Calculated properties

Formula; Space group; Method; Remark; Effective mass of electrons [m₀]
monoclinic BiSb3Se3Te3; Pm; PBE+D3(BJ); doubtful: the gap is so narrow that the bands may be inverted; 0.11
LiSbTe2; P-3m1; DFT (PBEsol); -; 0.13
triclinic Si3GeS4Se4; P1; DFT (PBEsol); -; 0.65
WMoSTe3; Imm2; SCAN; -; 0.61
monoclinic Al3InO6; Cm; DFT (PBE); -; 0.34
cubic CsRbZrCl6; F-43m; DFT (LDA); doubtful; 1.99
rhombohedral MgZnSe2; R3m; DFT (PBEsol); -; 0.13
Zn2SiGeN4; Pc; PBE+D3(BJ); -; 0.28